| Formula | Symmetry | Case | Functional | Remark | Result |
|---|---|---|---|---|---|
| α-cristobalite SiO2(101) surface with 4.9 single silanol groups per nm² | - | band of the bend of OH bonded to Hf and Si (the higher in wavenumber of 2 such; one mode per cell) at the reacting site after the step Ta-O-H* + HfCl4 → Ta-O-HfCl3* + HCl (earlier: TaCl5 binds at O-H and loses Cl as HCl, then H2O replaces the grafted group's Cl with OH, releasing HCl (four times)), supercell cross-section 1.6 nm² | PBEsol | not checked against measurements; the product may have lower forms | IR intensity per cell with the field normal to the surface 120 km/mol |
| interstitial H near the interface of amorphous ZrO2 on amorphous Al2O3 | - | 1.9 Å into the amorphous ZrO2 from interface 2, bonded to 1 O at charge +1, bonded to 2 Zr at charge -1 | HISS | one site in one model; shallow levels aren't counted | energetically favored charge state with the Fermi level at the top of the valence band of amorphous ZrO2 1 e; stable defect charge for the Fermi level at the bottom of the conduction band of amorphous ZrO2 -1 e |
| (110) face of W carrying half a monolayer of O adatoms in threefold hollows with 2×1 periodicity, following adsorptive uptake of 3.5 F per nm² | - | reaction F(g) → F(surface), 1.13 nm^2 surface supercell | rev-vdW-DF2//r2SCAN+rVV10 | r2SCAN+rVV10 missed its lab check | integral reaction energy at this coverage, averaged from zero coverage -4.93 eV |
| the reaction RhCl(CO)2* + Al* → Rh(CO)2* + AlCl* on Rh(111) | - | - | harmonic transition-state theory on optB88-vdW//rev-vdW-DF2 | the same calculation in rev-vdW-DF2 missed its lab check on barriers; a ligand is bound by another atom than usual; the saddle is only one stage's, and another may be higher; DFT didn't follow the whole path | log10 of the reverse reaction rate per site in s⁻¹ at unit coverages and 300 °C 4.4 |
| ordered Hf0.5Zr0.5O2 | Pc, monoclinic | V_O–Sc_Hf complex, 2Hf+1Zr-coordinated O site (mean 2.11 Å), net spin polarization 1 μB in the +2 charge state and 0 μB in the +1 charge state | DD-r2SCAN + one-dimensional multiphonon theory with HSE06 coupling | the host also self-traps holes; from an extrapolated curve; such values missed their lab check badly, and real capture can be far faster | hole-capture cross section of the +1 charge state at 300 K, direct multiphonon process 1.4e-16 cm² |
| SiC | F-43m | under a constant hydrostatic pressure of 4 GPa, in tension along [100], other stresses relaxed, stress and strain counted from the hydrostatic state | r2SCAN | - | transverse strain perpendicular to the loading direction and to [010] at 30% tensile strain -2.1 %; transverse strain perpendicular to the loading direction and to [010] at 32.5% tensile strain -1.9 %; transverse strain perpendicular to the loading direction and to [010] at 35% tensile strain -2.0 %; transverse strain perpendicular to the loading direction and to [010] at 37.5% tensile strain -2.1 %; transverse strain perpendicular to the loading direction and to [010] at 40% tensile strain -2.6 % |
| gas-phase process WF6·THF + e⁻ → WF6⁻ + THF⁺ + e⁻ | - | thf: tetrahydrofuran | ωB97M-V//ωB97X-D3(BJ) | not checked against measurements | 0 K thermochemical threshold energy 6.30 eV |
| Ga-Zn-O in the amorphous phase (Ga:Zn at. ratio 2:1) | - | Ga atom (bonded to 4 O; to 5 O without the defect; 2.47 Å from the defect) at an O vacancy holding one H (charge +1; as H on metal; the missing O was bonded to 2 Ga and 1 Zn; nearest metals Zn at 1.9 Å, Ga at 2.0 Å, Ga at 2.5 Å, Ga at 3.1 Å and Ga at 3.2 Å) | r2SCAN | not checked against measurements; a learned potential made the glass; without the cell's charged background, about 0.2 eV higher per unit of positive charge; with the core hole its sign may differ | initial-state Ga 1s core-level binding energy shift relative to the Ga average in the defect-free film 0.65 eV; Ga 1s binding energy shift in the initial-state approximation, relative to the same atom without the defect 0.39 eV |